First-principles data

crystal  symmetry  theory  electron eff. mass (ab plane) [m₀]  effective electron mass in the c direction [m₀]
potassium sodium palladium fluoride KNaPdF₆  P312, no. 149  r²SCAN  25  16
4H-AlN  P63mc  r²SCAN  0.46  0.45